Simulation summary

HISS predicts that TiCoNiAl [Pmmm] has a density of states N(E) averaged over approximately E_F ± 0.2 eV of 0.409 states/eV per atom and a mean Fermi velocity ⟨v_F⟩ of 5.131 10⁵ m/s.